Calculated properties

According to LDA, Cd on the Cu site in NaCu3V4O12 in Im-3, #204 (on 1 of 6 sublattice sites) (remark: doubtful: it includes the strain energy of another functional's geometry) has a substitution energy E_sub of 0.0 eV.
At the vdW-DF2 level, the (100) surface of UBiTe in P4/nmm (4.3 Å film) shows a work function Φ of 4.5 eV.